DFT results

crystal; symmetry; case; method; remark; result
LuGa28Al3O48; P1; -; r²SCANh; -; "density 5.92 g/cm³; energy above competing phases 16 meV/atom"
CuIn3Sb2Te2; P-4m2; -; HSE06+D3; -; "calculated least direct gap 0.72 eV; calculated band gap with spin-orbit coupling 0.48 eV; density 6.04 g/cm³; energy above competing phases 14 meV/atom"
InLa24O48Ti7; P1; -; hybrid DFT (HSE06); -; formation energy -3.38 eV per atom
Ir2NiO24Sr7Ti6; P1; -; hybrid DFT (HSE06); -; volume 11.9 Å³ per atom
AlCdSSb; R3m; -; r²SCAN+rVV10; no self-trapped carrier was found; hole self-trapping energy 0.00 eV
BaO6TeZr; P312; -; r²SCAN+rVV10; -; magnetic moment 0.00 μB per atom
AsSe3Tl; P2_1; -; r²SCAN+rVV10; -; "shear modulus 6 GPa; Young's modulus 18 GPa"
TlBi2Se4; R-3m; -; r²SCAN+rVV10; -; formation energy -0.38 eV per atom
BeCu2Se4Si; I-42m; -; DFT (r2SCAN); -; "shear modulus 36 GPa; Young's modulus 94 GPa"
O24Pb8SnTi7; Pm-3m; -; hybrid DFT (HSE06); -; magnetic moment 0.00 μB per atom
Ba8CrF40Rh7; P-1; (1-10) surface; DFT (r2SCAN); may be polar; surface energy 0.61 J/m²
AlGe3Ti2; Amm2; -; r²SCAN+rVV10; -; "shear modulus 91 GPa; Young's modulus 219 GPa"
delta′-dititanium nitride; I4_1/amd; (100) surface; DFT (r2SCAN); -; work function 3.26 eV
Mn5Si3-type pentatitanium trisilicide; -; -; r²SCAN, with faces that a learned potential relaxed and DFT didn't; -; formation energy of a 5 nm particle, from slabs that a learned potential relaxed and DFT didn't -0.511 eV per atom
germanium (Ge); -; start: r²SCAN; G0W0 from r²SCAN; -; "least direct gap by G0W0 from r2SCAN 0.71 eV; excess of the least direct gap over the band gap by G0W0 from r2SCAN 0.00 eV"
Ruddlesden-Popper SrLa2Al2O7; I4/mmm; interstitial Cl; the study of a defect (r²SCAN, against HSE06's band edges); -; "defect's formation energy in mid-gap, under the growth that favours it 4.63 eV; mid-gap cost of interstitial Cl from its element 2.75 eV"
tin ditelluride (SnTe2); I4/mcm; (211) surface; r²SCAN+rVV10; -; work function 4.91 eV
Si2Te; Cmcm; -; vdW-DF-cx; -; formation energy 0.04 eV per atom
Ag16Cd7Ge8Se24TcTe8; Cm; -; DFT (r2SCAN); -; magnetic moment 0.00 μB per atom
AlO6Y3; Cmc2_1; (110) surface; DD-RSH-CAM, as a correction to r²SCAN+rVV10; -; "ionisation energy by DD-RSH-CAM 7.02 eV; electron affinity by DD-RSH-CAM -0.52 eV"
Al4C5Hf2; R-3m; (0001) surface; DFT-PBEsol; -; work function 4.12 eV
N8Sc3Zr4; C2/m; -; r²SCANh; -; formation energy -1.92 eV per atom
perovskite CaMoO3; -; (010) surface, on: anion; r²SCAN+U; -; adsorption energy of H on an anion -0.86 eV
ordered KBr0.5Cl0.5; R-3m; -; DFT (r2SCAN); -; formation energy -2.11 eV per atom